Simulation summary

With r2SCAN + spin-orbit coupling, we obtain for Ca4 O1 P1 Sb1 [I4mm, No. 107] a undoped conductivity over relaxation time (900 K) of 0.00081 ×10¹⁸ per Ω m s.

With r2SCAN + spin-orbit coupling, we obtain for Ag2 In2 Se3 Te1 [C2, No. 5] (remark: The undoped crystal's own electrons and holes change the coefficient by 10 μV/K or more up to 10¹⁸ per cm³ at 600 K and up to 10¹⁹ at 900 K, and the second set's often at heavier doping and lower temperature too. Those values, of which some even have their sign reversed, hang on the gap, and on giving electrons and holes the same relaxation time. r2SCAN usually makes a gap too narrow. HSE06 gives these bands a gap of 0.85 eV) a undoped conductivity over relaxation time (300 K) of 0.00066 ×10¹⁸ per Ω m s, a undoped conductivity over relaxation time (600 K) of 0.077 ×10¹⁸ per Ω m s and a undoped conductivity over relaxation time (900 K) of 0.48 ×10¹⁸ per Ω m s.

Calculations on O5 Pd1 Se2 [C2/c, No. 15] with r2SCAN + spin-orbit coupling (remark: The undoped crystal's own electrons and holes change the coefficient by 10 μV/K or more up to 10¹⁸ per cm³ at 900 K, and the second set's often at heavier doping and lower temperature too. Those values hang on the gap, and on giving electrons and holes the same relaxation time. r2SCAN usually makes a gap too narrow. HSE06 gives these bands a gap of 2.84 eV) yield a undoped conductivity over relaxation time (600 K) of 0.00012 ×10¹⁸ per Ω m s and a undoped conductivity over relaxation time (900 K) of 0.0085 ×10¹⁸ per Ω m s.

Calculations on B1 DyAs with r2SCAN + spin-orbit coupling (remark: The undoped crystal's own electrons and holes change the coefficient by 10 μV/K or more up to 10²⁰ per cm³ at 300 K, up to 10²¹ at 600 K and up to 10²¹ at 900 K, and the second set's often at heavier doping and lower temperature too. Those values, of which some even have their sign reversed, hang on the overlap, and on giving electrons and holes the same relaxation time. r2SCAN can close a real gap. In the DFT code and without spin-orbit coupling, HSE06 gives these bands no gap) yield a undoped conductivity over relaxation time (300 K) of 79 ×10¹⁸ per Ω m s, a undoped conductivity over relaxation time (600 K) of 81 ×10¹⁸ per Ω m s and a undoped conductivity over relaxation time (900 K) of 84 ×10¹⁸ per Ω m s.

Calculations on Ba3 P1 Sb2 [P-62m, No. 189] with HSE06 + spin-orbit coupling yield a undoped conductivity over relaxation time (a, 300 K) of 3.2e-06 ×10¹⁸ per Ω m s, a undoped conductivity over relaxation time (a, 600 K) of 0.0034 ×10¹⁸ per Ω m s, a undoped conductivity over relaxation time (a, 900 K) of 0.042 ×10¹⁸ per Ω m s, a undoped conductivity over relaxation time (c, 300 K) of 3.1e-05 ×10¹⁸ per Ω m s, a undoped conductivity over relaxation time (c, 600 K) of 0.041 ×10¹⁸ per Ω m s and a undoped conductivity over relaxation time (c, 900 K) of 0.60 ×10¹⁸ per Ω m s.

With HSE06 + spin-orbit coupling, we obtain for Pb1 Sn3 Te4 [Cmmm, No. 65] a undoped conductivity over relaxation time (c, 300 K) of 0.79 ×10¹⁸ per Ω m s, a undoped conductivity over relaxation time (c, 600 K) of 2.5 ×10¹⁸ per Ω m s and a undoped conductivity over relaxation time (c, 900 K) of 5.6 ×10¹⁸ per Ω m s.

Calculations on CuAu-I ordered InGaAs2 [P-4m2, No. 115] with HSE06 + spin-orbit coupling yield a undoped conductivity over relaxation time (300 K) of 6e-06 ×10¹⁸ per Ω m s, a undoped conductivity over relaxation time (600 K) of 0.0069 ×10¹⁸ per Ω m s and a undoped conductivity over relaxation time (900 K) of 0.093 ×10¹⁸ per Ω m s.

With HSE06 + spin-orbit coupling, we obtain for SrZrN2 [R-3m] a undoped conductivity over relaxation time (600 K) of 0.00010 ×10¹⁸ per Ω m s and a undoped conductivity over relaxation time (900 K) of 0.0082 ×10¹⁸ per Ω m s.